Simulation summary

trigonal Mg2Cu3Ni in P-3m1, no. 164; PBEsol; bulk modulus 97 GPa
orthorhombic Au2Cr in Fmmm, no. 69; r2SCAN; formation energy -0.11 eV/atom
orthorhombic CdMgSeS in Pmm2, no. 25, -0.75% biaxial strain parallel to (001); HSE06; lowest optical phonon at the zone centre (negative if imaginary) 37.08 cm⁻¹
cubic PbTiCa2O6 in Fm-3m, no. 225; r2SCAN; lowest optical phonon at the zone centre (negative if imaginary) -240.7 cm⁻¹; mean electronic relative permittivity 4.941; long-wavelength refractive index (mean over directions) 2.223; birefringence (extraordinary less ordinary index) 0.000
monoclinic Sn2KCsO3 in C2, no. 5; PBEsol; lowest optical phonon at the zone centre (negative if imaginary) 52.73 cm⁻¹; mean electronic relative permittivity 4.859; long-wavelength refractive index (mean over directions) 2.204
rhombohedral AuCa2N in R-3m, no. 166; PBEsol; shear modulus (Hill average) 32.05 GPa; Young's modulus (Hill average) 81.95 GPa; elastic constant C11 106.5 GPa; elastic constant C12 36.30 GPa; elastic constant C13 39.84 GPa
hexagonal Na5RbH6 in P-62m, no. 189; r2SCAN; density 1.764 g/cm³; mean distance to the nearest neighbour 2.346 Å; lattice constant a 6.061 Å; lattice constant c 6.112 Å; mean distance from Na to its 6 nearest neighbours 2.501 Å; mean distance from Rb to its 6 nearest neighbours 2.723 Å
cubic PbAgCs2F6 in Fm-3m, no. 225; PBEsol; density of states within about 0.2 eV of the Fermi level 0.149 states/eV per atom; shear modulus (Hill average) 15.09 GPa; Young's modulus (Hill average) 41.33 GPa; elastic constant C11 77.45 GPa; elastic constant C12 40.20 GPa; elastic constant C44 13.11 GPa